First-principles data

compound & case & method & remark & result \\
\hline
gas-phase addition of Si$_{2}$H$_{6}$ to MoO$_{2}$I$_{2}$ to form MoO(SiH$_{3}$O)(SiH$_{3}$)I$_{2}$ & - & ωB97M-V//ωB97X-D3(BJ) & not checked against measurements & Gibbs energy of reaction at 200 °C and 1 bar -5.7 kJ/mol; Gibbs energy of reaction at 300 °C and 1 bar 11.5 kJ/mol; Gibbs energy of reaction at 400 °C and 1 bar 28.6 kJ/mol \\
Sn at the Σ7 (321)[-111] symmetric tilt grain boundary in fcc Ir & substituting for Ir 1.4 Å from the boundary plane, one solute atom per 0.83 nm² & DFT-r2SCAN & this method missed its lab check & segregation energy from a substitutional site in bulk Ir (negative if bound) -0.48 eV \\